Computed values

crystal & symmetry & system & theory & result \\
\hline
hexagonal CdSe & - & Rh dopant on a Cd site & r²SCAN+rVV10 & Bader charge of the Rh atom (defect charge +2) 0.41 e; Bader charge of the Rh atom (defect charge +1) 0.43 e; Bader charge of the Rh atom (defect charge 0) 0.45 e \\
ZnMgO2 & Pmc21 & Rh dopant on a Mg site, ordered alloy & r²SCAN & Bader charge of the Rh atom (defect charge +3) 1.69 e; Bader charge of the Rh atom (defect charge +2) 1.49 e; Bader charge of the Rh atom (defect charge 0) 0.97 e \\